Relaxed structures from a DFT study of N on Si's site near the interface of SiO2 on Si(001)

They can include metastable forms and reference structures, such as a clean host or a free molecule. Learned potentials proposed many of the starting structures, and made any amorphous part.

A periodic cell (H6NO86Si165, charge -3), relaxed in r2SCAN:
258
Lattice="12.1738 0 0 0 12.1738 0 -0.3008 0.1299 29.8115" pbc="T T T"
O 6.08 5.735 0.17
Si 2.433 9.023 0.203
Si 9.291 11.296 0.184
O 3.772 1.648 0.319
O 10.306 10.089 0.525
Si 2.273 1.013 0.622
Si 11.743 7.724 0.627
N 3.457 7.84 0.641
Si 4.688 4.918 0.737
Si 7.448 6.524 0.731
Si 7.006 10.739 0.731
Si 5.138 2.497 0.782
Si 11.915 3.9 0.801
Si 9.545 3.32 0.972
O 9.893 0.335 1.055
Si 2.358 10.987 1.653
Si 3.75 6.847 1.926
Si 7.138 8.599 1.917
Si 10.88 9.434 1.945
Si 6.011 0.392 1.974
Si -0.004 5.9 1.977
Si 1.135 2.471 2.065
Si 8.409 4.956 2.184
Si 9.646 1.412 2.275
Si 0.544 10.409 3.142
Si 3.128 3.164 3.2
Si 4.17 11.581 3.16
Si 6.455 4.176 3.254
Si 1.846 6.521 3.308
Si 5.392 7.854 3.331
Si 9.005 9.059 3.326
Si 10.316 5.556 3.395
Si 7.778 0.716 3.48
Si 11.58 1.77 3.484
Si 1.173 8.502 4.504
Si 3.519 1.248 4.55
Si 4.771 9.753 4.583
Si 10.904 3.674 4.729
Si 2.402 4.775 4.737
Si 6.079 6.032 4.67
Si 8.425 10.945 4.659
Si -0.035 12.078 4.73
Si 7.195 2.553 4.772
Si 9.665 7.323 4.768
Si 1.795 0.587 6.025
Si 5.337 1.821 6.001
Si 4.223 5.487 6.035
Si 11.556 7.956 5.997
Si 2.953 9.136 5.957
Si 6.586 10.337 6.003
Si 10.26 11.53 6.037
Si 9.064 3.067 6.08
Si 0.557 4.262 6.08
Si 7.834 6.677 6.086
Si 9.676 1.212 7.389
Si 1.145 2.411 7.399
Si 4.786 3.646 7.388
Si -0.056 6.114 7.386
Si 3.586 7.324 7.36
Si 7.221 8.528 7.4
Si 10.893 9.731 7.41
Si 2.365 10.937 7.377
Si 5.989 12.179 7.363
Si 8.466 4.876 7.453
Si 7.828 0.616 8.726
Si 1.77 6.709 8.741
Si 4.181 11.552 8.742
Si 11.494 1.822 8.759
Si 2.968 3.05 8.751
Si 6.61 4.247 8.767
Si 10.301 5.505 8.77
Si 5.399 7.917 8.76
Si 9.054 9.123 8.768
Si 0.54 10.369 8.76
Si 3.571 1.22 10.101
Si 7.244 2.434 10.118
Si 10.913 3.668 10.119
Si 2.38 4.88 10.112
Si 5.995 6.074 10.133
Si 9.647 7.288 10.144
Si 1.129 8.523 10.096
Si 4.796 9.745 10.113
Si 8.448 10.979 10.098
Si -0.067 12.198 10.13
Si 2.956 9.118 11.443
Si 1.754 0.639 11.492
Si 5.401 1.825 11.453
Si 9.071 3.086 11.473
Si 0.579 4.258 11.482
Si 4.176 5.479 11.522
Si 7.82 6.664 11.513
Si 11.487 7.908 11.467
Si 6.62 10.378 11.462
Si 10.264 11.605 11.466
Si 9.691 1.283 12.83
Si -0.03 6.082 12.823
Si 7.193 8.533 12.797
Si 10.837 9.748 12.779
Si 2.341 10.939 12.777
Si 6.005 12.204 12.834
Si 1.195 2.466 12.902
Si 4.815 3.623 12.852
Si 8.452 4.85 12.925
Si 3.538 7.331 12.86
Si 8.995 9.179 14.133
Si 0.504 10.311 14.099
Si 4.147 11.534 14.14
Si 7.839 0.732 14.168
Si 11.503 1.893 14.228
Si 10.359 5.498 14.203
Si 5.377 7.966 14.177
Si 3.059 2.999 14.294
Si 6.583 4.216 14.286
Si 1.742 6.683 14.261
Si 8.377 11.052 15.448
Si -0.096 12.14 15.431
Si 5.984 6.155 15.507
Si 9.725 7.388 15.459
Si 3.59 1.088 15.634
Si 2.512 4.877 15.614
Si 1.055 8.534 15.571
Si 4.781 9.77 15.568
Si 7.159 2.382 15.75
Si 10.928 3.703 15.659
Si 7.948 6.581 16.677
Si 10.286 11.422 16.735
Si 1.774 0.097 16.821
Si 2.831 9.353 16.826
Si 6.451 10.915 16.79
Si 8.889 3.543 16.902
Si 0.693 4.316 16.944
Si 11.26 8.451 16.906
Si 5.546 1.037 16.988
Si 4.309 5.57 17.034
O 8.291 5.053 17.166
O 10.74 9.945 17.29
O 2.324 10.817 17.348
O 0.438 5.771 17.639
H 4.798 4.361 17.765
H 10.041 0.136 17.905
O 7.852 7.606 17.951
O 1.257 0.75 18.228
O 1.046 3.341 18.215
O 3.063 8.43 18.18
O 6.91 10.157 18.195
O 11.363 7.833 18.422
O 9.22 3.091 18.45
Si 4.142 7.309 18.659
Si 7.035 8.674 18.837
Si 11.725 6.332 18.862
O 10.386 5.449 18.98
O 5.535 8.088 18.974
Si 1.581 2.081 19.066
Si 4.624 1.348 19.175
O 3.195 2.167 19.256
Si 9.662 4.15 19.604
O 4.383 12.018 19.791
O 5.647 2.171 20.135
O 3.709 6.753 20.148
O 0.397 6.305 20.219
O 7.822 8.81 20.242
O 8.395 4.682 20.43
O 0.774 1.983 20.47
O 10.738 3.414 20.523
H 2.183 10.977 20.529
O 6.05 5.743 20.818
Si 3.482 11.419 21.029
O 8.005 1.472 21.057
H 2.394 7.886 21.104
O 8.731 11.145 21.121
O 10.584 0.867 21.162
Si 11.523 2.197 21.208
Si 4.701 6.419 21.411
Si 6.555 2.049 21.468
Si 7.264 4.95 21.53
Si 8.127 9.708 21.555
Si 9.098 0.441 21.664
Si 0.518 6.914 21.709
O 1.722 7.99 21.788
O 4.221 10.185 21.764
O 3.292 0.451 22.096
O 6.741 3.527 22.098
O 11.316 7.658 22.09
O 5.085 7.773 22.183
O 6.737 9.877 22.345
O 3.96 5.358 22.364
O 9.199 9.04 22.539
O 5.826 1.092 22.558
Si 5.254 9.314 22.643
O 11.748 2.64 22.743
O 0.729 5.645 22.684
O 7.767 5.855 22.773
O 3.919 2.788 23.012
Si 4.292 1.228 23.1
O 9.95 4.579 23.207
O 8.969 0.528 23.275
Si 10.384 8.238 23.266
Si 3.853 4.287 23.576
Si 10.952 3.494 23.871
Si 8.933 5.649 23.885
O 9.719 7.035 24.125
Si 1.034 5.261 24.223
O 5.017 9.44 24.236
O 2.418 4.454 24.28
O 11.269 9.142 24.272
O 11.201 0.233 24.516
O 4.169 0.596 24.572
Si 9.755 0.929 24.631
O 10.01 2.521 24.741
O 5.015 4.533 24.673
O -0.132 4.271 24.769
O 1.604 12.117 24.86
O 1.082 6.604 25.081
O 4.827 7.063 25.154
O 8.358 5.101 25.271
Si 5.434 8.519 25.521
Si 3.023 0.16 25.634
Si 0.174 12.183 25.623
O 7.061 8.505 25.675
O 8.957 0.465 25.924
Si 4.928 5.624 25.886
Si 11.182 9.368 25.894
O 9.589 9.433 26.163
O -0.213 10.745 26.3
O 3.342 10.948 26.342
O 2.284 8.455 26.418
Si 1.127 7.336 26.531
O 0.279 1.308 26.613
O 2.871 1.347 26.722
O 11.877 8.123 26.673
Si 8.069 9.274 26.707
Si 7.747 5.071 26.776
O 3.643 5.253 26.754
O 6.267 5.717 26.763
O 4.772 8.989 26.922
O 7.433 10.758 26.869
Si 3.248 9.548 27.138
O 7.503 3.545 27.204
Si 8.216 12.122 27.259
Si 1.548 1.913 27.497
O 1.738 3.535 27.567
O 1.409 6.187 27.649
O 8.731 5.912 27.74
O 7.216 1.069 27.815
Si 2.501 4.967 27.875
O 8.152 8.475 28.095
O 9.279 11.763 28.414
Si 7.246 2.56 28.471
O 2.682 9.837 28.596
O 1.303 1.219 28.926
Si 8.715 7.134 28.857
O 5.84 2.714 29.231
H -0.162 4.201 29.188
O 3.229 4.973 29.297
H 5.976 10.626 29.266
O 8.523 2.824 29.419
O 10.25 7.413 29.352
O 0.554 8.614 29.72

A periodic cell (H6NO86Si165, charge -1), relaxed in r2SCAN:
258
Lattice="12.1738 0 0 0 12.1738 0 -0.3008 0.1299 29.8115" pbc="T T T"
O 1.03 8.326 0.04
O 6.056 6.133 0.092
Si 9.314 11.305 0.155
O 3.823 1.783 0.494
Si 2.555 8.87 0.456
O 10.313 10.079 0.483
Si 11.768 7.694 0.645
Si 2.344 1.043 0.676
Si 4.743 5.331 0.714
Si 7.527 6.702 0.682
Si 7.035 10.731 0.663
Si 5.343 2.309 0.827
Si 11.913 3.874 0.763
Si 9.55 3.294 0.897
O 9.902 0.311 1.078
N 5.422 3.92 1.562
Si 2.396 10.988 1.702
Si 3.583 7.14 1.85
Si 7.168 8.682 1.925
Si 10.893 9.451 1.91
Si 6.049 0.288 1.975
Si 8.42 4.997 2.023
Si 12.103 5.862 1.978
Si 1.09 2.454 2.08
Si 9.626 1.421 2.261
Si 6.442 4.241 3.026
Si 0.515 10.441 3.139
Si 5.303 8.015 3.233
Si 4.155 11.634 3.204
Si 2.942 3.197 3.324
Si 1.763 6.588 3.287
Si 9.02 9.11 3.328
Si 10.243 5.555 3.386
Si 7.777 0.7 3.467
Si 11.527 1.789 3.494
Si 5.879 6.075 4.499
Si 1.092 8.54 4.51
Si 3.424 1.282 4.579
Si 7.035 2.553 4.64
Si 4.714 9.818 4.618
Si 10.816 3.688 4.719
Si 9.596 7.335 4.742
Si 8.402 10.957 4.682
Si 12.082 12.099 4.731
Si 2.265 4.849 4.765
Si 1.724 0.591 6.043
Si 5.251 1.843 5.984
Si 8.92 3.108 5.993
Si 4.125 5.514 6.005
Si 7.706 6.661 5.965
Si 11.473 7.97 6.001
Si 2.883 9.158 5.96
Si 6.547 10.356 6.01
Si 0.436 4.316 6.099
Si 10.214 11.553 6.052
Si 9.571 1.256 7.339
Si 1.074 2.445 7.377
Si 4.72 3.677 7.365
Si 8.357 4.901 7.395
Si 12.02 6.149 7.412
Si 3.517 7.342 7.355
Si 7.136 8.503 7.354
Si 10.826 9.743 7.415
Si 2.292 10.945 7.393
Si 5.928 12.204 7.35
Si 7.762 0.632 8.714
Si 11.405 1.86 8.718
Si 2.902 3.073 8.732
Si 1.699 6.724 8.739
Si 8.975 9.106 8.739
Si 4.12 11.569 8.734
Si 6.537 4.266 8.751
Si 10.191 5.527 8.751
Si 5.332 7.925 8.751
Si 0.472 10.371 8.769
Si 12.027 0.05 10.098
Si 3.51 1.24 10.085
Si 7.18 2.451 10.105
Si 10.835 3.691 10.098
Si 2.319 4.894 10.105
Si 5.932 6.086 10.13
Si 9.569 7.297 10.145
Si 1.07 8.532 10.102
Si 4.741 9.759 10.103
Si 8.378 10.976 10.07
Si 5.343 1.835 11.444
Si 2.904 9.131 11.439
Si 10.201 11.603 11.444
Si 1.686 0.655 11.468
Si 9.009 3.092 11.466
Si 0.513 4.267 11.466
Si 4.117 5.487 11.519
Si 7.754 6.671 11.518
Si 11.425 7.908 11.462
Si 6.565 10.384 11.454
Si 9.635 1.281 12.817
Si 4.763 3.63 12.85
Si -0.082 6.086 12.816
Si 7.142 8.542 12.796
Si 10.789 9.754 12.772
Si 2.286 10.956 12.765
Si 5.955 12.213 12.825
Si 1.139 2.474 12.891
Si 8.4 4.853 12.924
Si 3.49 7.342 12.856
Si 8.952 9.18 14.13
Si 0.461 10.313 14.099
Si 4.1 11.541 14.132
Si 7.79 0.733 14.164
Si 11.453 1.885 14.219
Si 10.314 5.495 14.199
Si 5.331 7.97 14.176
Si 3.01 2.999 14.29
Si 6.536 4.214 14.287
Si 1.695 6.687 14.252
Si 8.339 11.052 15.444
Si -0.13 12.141 15.437
Si 5.949 6.158 15.502
Si 9.692 7.388 15.454
Si 3.561 1.089 15.636
Si 2.477 4.886 15.605
Si 1.021 8.533 15.574
Si 4.74 9.774 15.562
Si 10.895 3.699 15.654
Si 7.122 2.382 15.754
Si 7.916 6.579 16.671
Si 10.249 11.417 16.737
Si 1.754 0.088 16.822
Si 2.806 9.336 16.838
Si 6.416 10.911 16.791
Si 8.861 3.542 16.904
Si 0.669 4.312 16.941
Si 11.227 8.444 16.913
Si 5.517 1.034 17.005
Si 4.28 5.567 17.031
O 8.26 5.051 17.159
O 10.697 9.937 17.284
O 2.29 10.803 17.344
O 0.401 5.761 17.638
H 4.767 4.341 17.734
H 10 0.129 17.907
O 7.826 7.606 17.94
O 1.271 0.752 18.231
O 1.052 3.335 18.198
O 3.058 8.415 18.191
O 6.871 10.148 18.192
O 9.205 3.09 18.446
O 11.345 7.827 18.427
Si 4.137 7.292 18.679
Si 7.022 8.67 18.842
Si 11.705 6.326 18.874
O 10.359 5.453 19
O 5.528 8.072 19.006
Si 1.602 2.087 19.06
Si 4.622 1.335 19.215
O 3.213 2.187 19.262
Si 9.664 4.131 19.61
O 4.333 12.014 19.823
O 5.658 2.107 20.203
O 0.396 6.286 20.223
O 3.718 6.702 20.163
O 7.848 8.817 20.226
O 0.812 1.983 20.471
O 10.77 3.396 20.494
O 8.409 4.622 20.473
H 2.146 11.005 20.63
O 6.085 5.726 20.823
O 8.047 1.491 21.131
H 2.425 7.931 21.073
O 8.721 11.155 21.132
Si 3.479 11.392 21.08
O 10.625 0.859 21.158
Si 11.558 2.193 21.196
Si 4.715 6.353 21.418
Si 6.577 2.02 21.532
Si 7.275 4.919 21.558
Si 8.148 9.701 21.551
Si 9.145 0.434 21.68
Si 0.556 6.938 21.693
O 1.729 8.046 21.73
O 4.238 10.107 21.704
O 6.72 3.513 22.144
O 11.343 7.656 22.083
O 3.373 0.358 22.23
O 5.069 7.702 22.222
O 6.752 9.807 22.346
O 4.026 5.234 22.355
O 9.246 9.068 22.538
O 5.899 1.048 22.648
Si 5.258 9.26 22.614
O 11.801 2.66 22.724
O 0.83 5.717 22.717
O 7.79 5.828 22.798
Si 4.378 1.118 23.237
O 3.963 2.673 23.211
O 10.013 4.599 23.205
O 9.095 0.487 23.298
Si 10.425 8.25 23.258
Si 3.92 4.222 23.618
Si 11.025 3.519 23.857
Si 8.984 5.656 23.88
O 9.745 7.055 24.122
Si 1.122 5.288 24.242
O 5.009 9.437 24.212
O 2.492 4.461 24.32
O 11.348 9.12 24.273
O 11.354 0.262 24.548
Si 9.889 0.934 24.628
O 4.299 0.418 24.701
O 10.105 2.531 24.738
O 5.088 4.524 24.704
O -0.063 4.305 24.759
O 1.75 11.992 25.014
O 4.851 7.064 25.142
O 1.214 6.595 25.164
O 8.449 5.104 25.288
Si 5.488 8.516 25.465
O 7.118 8.518 25.585
Si 0.283 12.155 25.684
Si 3.151 12.261 25.8
O 9.087 0.478 25.927
Si 5.005 5.638 25.881
Si 11.252 9.35 25.889
O 9.655 9.422 26.129
O -0.177 10.73 26.347
Si 1.21 7.344 26.595
O 2.334 8.507 26.551
Si 8.123 9.281 26.619
O 0.404 1.294 26.667
O 6.35 5.788 26.748
O -0.228 8.112 26.699
O 3.003 1.396 26.75
Si 7.806 5.092 26.768
O 3.757 5.266 26.814
O 7.499 10.767 26.802
O 3.366 10.994 26.776
O 4.892 8.978 26.9
O 7.487 3.576 27.201
Si 8.272 12.132 27.203
Si 3.397 9.466 27.306
Si 1.671 1.926 27.521
O 1.846 3.551 27.646
O 7.227 1.063 27.727
O 1.54 6.218 27.747
O 8.787 5.895 27.778
Si 2.615 4.975 27.914
O 8.194 8.484 28.015
Si 7.255 2.533 28.41
O 9.295 11.798 28.404
Si 8.797 7.188 28.801
O 3.105 9.344 28.891
O 1.463 1.226 28.958
O 5.848 2.662 29.207
H -0.132 4.213 29.166
H 5.99 10.611 29.21
O 10.337 7.463 29.288
O 8.53 2.756 29.371
O 3.388 4.959 29.351

A periodic cell (H6NO86Si165, charge -3), relaxed in r2SCAN:
258
Lattice="12.1738 0 0 0 12.1738 0 -0.3008 0.1299 29.8115" pbc="T T T"
O 6.14 5.682 0.018
O 0.976 8.309 0.018
Si 9.317 11.297 0.175
O 3.798 1.608 0.263
Si 4.771 4.807 0.519
Si 2.514 8.833 0.466
O 10.324 10.082 0.511
Si 2.292 1.014 0.597
Si 5.212 2.413 0.636
Si 7.436 6.51 0.695
Si 11.729 7.686 0.665
Si 7.025 10.762 0.695
Si 11.922 3.923 0.8
Si 9.538 3.321 0.935
O 9.92 0.329 1.056
N 4.001 5.611 1.73
Si 2.375 10.993 1.686
Si 6.041 0.416 1.94
Si 7.103 8.621 1.873
Si 10.881 9.447 1.944
Si 1.204 2.53 2.043
Si 12.071 5.896 2.043
Si 3.492 7.176 1.998
Si 8.323 4.923 2.156
Si 9.677 1.433 2.256
Si 3.184 3.287 3.215
Si 0.507 10.472 3.154
Si 4.174 11.687 3.173
Si 6.352 4.178 3.292
Si 5.288 8.062 3.279
Si 8.971 9.092 3.302
Si 10.198 5.566 3.413
Si 1.664 6.719 3.383
Si 7.791 0.77 3.464
Si 11.61 1.845 3.463
Si 3.506 1.341 4.568
Si 5.952 6.143 4.578
Si 1.06 8.634 4.602
Si 4.748 9.889 4.627
Si 8.403 10.99 4.646
Si 10.871 3.714 4.729
Si 2.374 4.914 4.695
Si 12.12 12.155 4.728
Si 7.18 2.58 4.789
Si 9.599 7.368 4.764
Si 1.783 0.642 6.026
Si 5.324 1.867 6.02
Si 0.54 4.333 6.045
Si 4.177 5.571 6.031
Si 7.734 6.733 6.027
Si 11.461 8.021 6.044
Si 2.919 9.217 5.976
Si 6.577 10.413 6.027
Si 10.234 11.587 6.03
Si 9.044 3.104 6.092
Si 5.974 0.068 7.387
Si 9.652 1.257 7.398
Si 1.127 2.479 7.377
Si 4.76 3.714 7.369
Si 8.411 4.939 7.414
Si 12.086 6.166 7.381
Si 3.55 7.396 7.367
Si 7.176 8.573 7.391
Si 10.837 9.8 7.437
Si 2.335 11.005 7.395
Si 7.809 0.667 8.745
Si 11.48 1.873 8.748
Si 2.947 3.106 8.738
Si 10.255 5.553 8.745
Si 1.736 6.763 8.742
Si 6.58 4.299 8.756
Si 5.367 7.971 8.765
Si 9.005 9.167 8.777
Si 0.508 10.418 8.77
Si 4.159 11.605 8.751
Si -0.085 0.078 10.13
Si 3.551 1.275 10.099
Si 7.22 2.49 10.12
Si 10.881 3.717 10.101
Si 2.357 4.929 10.105
Si 5.972 6.12 10.132
Si 9.622 7.33 10.14
Si 1.103 8.572 10.101
Si 4.769 9.795 10.121
Si 8.416 11.021 10.108
Si 2.936 9.158 11.448
Si 1.741 0.679 11.49
Si 5.382 1.867 11.452
Si 9.053 3.123 11.468
Si 0.556 4.297 11.465
Si 4.157 5.516 11.52
Si 7.799 6.698 11.511
Si 11.466 7.942 11.463
Si 6.594 10.418 11.47
Si 10.246 11.641 11.461
Si 5.989 0.071 12.835
Si 9.671 1.315 12.825
Si 4.797 3.66 12.848
Si -0.043 6.117 12.814
Si 7.175 8.566 12.792
Si 10.825 9.783 12.776
Si 2.326 10.979 12.781
Si 1.177 2.504 12.893
Si 8.442 4.884 12.922
Si 3.523 7.366 12.858
Si 8.983 9.207 14.128
Si 0.493 10.335 14.104
Si 4.139 11.564 14.143
Si 7.826 0.758 14.174
Si 11.492 1.91 14.219
Si 10.355 5.523 14.199
Si 5.367 7.991 14.176
Si 3.046 3.022 14.29
Si 6.572 4.235 14.279
Si 1.729 6.707 14.258
Si 9.722 7.414 15.448
Si 8.371 11.075 15.448
Si -0.104 12.164 15.431
Si 5.982 6.172 15.495
Si 3.587 1.114 15.64
Si 10.927 3.718 15.64
Si 2.503 4.902 15.605
Si 1.049 8.555 15.573
Si 4.775 9.795 15.568
Si 7.153 2.403 15.757
Si 7.949 6.589 16.657
Si 10.28 11.444 16.735
Si 1.774 0.109 16.811
Si 2.83 9.37 16.83
Si 6.446 10.933 16.79
Si 8.897 3.56 16.884
Si 0.69 4.321 16.93
Si 11.251 8.477 16.9
Si 5.546 1.047 17.003
Si 4.309 5.584 17.017
O 8.305 5.071 17.171
O 10.735 9.969 17.299
O 2.315 10.831 17.356
O 0.4 5.775 17.614
H 4.796 4.379 17.757
H 10.032 0.155 17.907
O 7.848 7.619 17.927
O 1.262 0.772 18.217
O 1.067 3.366 18.216
O 3.072 8.446 18.186
O 6.9 10.166 18.197
O 9.26 3.098 18.425
O 11.351 7.848 18.414
Si 4.149 7.314 18.647
Si 11.72 6.349 18.85
Si 7.036 8.678 18.821
O 10.38 5.478 19.03
O 5.542 8.085 18.988
Si 1.601 2.096 19.054
Si 4.623 1.324 19.2
O 3.212 2.171 19.267
Si 9.683 4.139 19.595
O 4.347 11.997 19.811
O 3.72 6.721 20.128
O 5.64 2.101 20.205
O 0.446 6.33 20.177
O 7.852 8.798 20.214
O 8.4 4.602 20.434
O 0.807 1.981 20.466
O 10.772 3.406 20.505
H 2.155 10.969 20.578
O 6.07 5.693 20.781
Si 3.483 11.352 21.046
O 10.611 0.857 21.13
O 8.025 1.46 21.103
H 2.44 7.926 21.094
O 8.734 11.132 21.114
Si 11.552 2.188 21.187
Si 4.707 6.338 21.373
Si 6.565 2.003 21.525
Si 7.269 4.901 21.52
Si 8.138 9.687 21.533
Si 9.136 0.42 21.653
Si 0.553 6.943 21.663
O 4.224 10.056 21.674
O 1.765 8.003 21.778
O 11.347 7.699 22.014
O 6.728 3.497 22.127
O 3.366 0.296 22.214
O 5.087 7.67 22.197
O 3.983 5.209 22.269
O 6.735 9.811 22.312
O 9.209 9.033 22.531
O 5.886 1.031 22.642
Si 5.255 9.229 22.594
O 11.787 2.629 22.725
O 0.73 5.683 22.656
O 7.785 5.83 22.741
O 3.921 2.634 23.119
Si 4.356 1.087 23.212
O 9.939 4.504 23.201
Si 10.416 8.226 23.212
O 9.074 0.48 23.269
Si 3.869 4.184 23.522
Si 8.957 5.625 23.843
Si 10.994 3.471 23.86
O 9.785 6.991 24.049
O 2.424 4.406 24.188
Si 1.073 5.266 24.174
O 11.305 9.105 24.241
O 5.019 9.409 24.193
O 11.367 0.179 24.431
Si 9.911 0.86 24.595
O 5.055 4.481 24.586
O 4.266 0.414 24.686
O -0.112 4.306 24.736
O 10.125 2.454 24.758
O 1.741 11.896 24.974
O 1.201 6.597 25.055
O 4.88 7.021 25.05
O 8.379 5.139 25.25
Si 5.476 8.468 25.447
O 7.1 8.467 25.611
Si 0.26 12.075 25.607
Si 4.951 5.582 25.779
Si 3.124 12.201 25.782
O 9.171 0.329 25.896
Si 11.203 9.298 25.863
O 9.616 9.329 26.135
O -0.227 10.68 26.302
Si 1.173 7.304 26.514
O 2.296 8.469 26.503
O 0.34 1.222 26.567
O 3.599 5.245 26.556
O -0.267 8.054 26.636
O 2.929 1.314 26.744
Si 7.759 5.081 26.743
O 6.249 5.665 26.718
Si 8.091 9.228 26.663
O 3.374 10.927 26.733
O 7.499 10.729 26.804
O 4.848 8.888 26.878
O 7.57 3.542 27.144
Si 8.328 12.067 27.193
Si 3.361 9.404 27.291
Si 1.571 1.871 27.458
O 1.718 3.496 27.453
O 1.447 6.145 27.626
O 7.338 1.056 27.66
Si 2.528 4.9 27.723
O 8.72 5.924 27.729
O 8.137 8.469 28.076
Si 7.318 2.515 28.369
O 9.326 11.73 28.406
Si 8.728 7.143 28.849
O 1.298 1.231 28.91
O 3.046 9.297 28.864
O 5.879 2.582 29.075
O 3.383 4.848 29.056
H -0.145 4.319 29.203
H 6.009 10.687 29.213
O 10.271 7.44 29.325
O 8.54 2.796 29.38
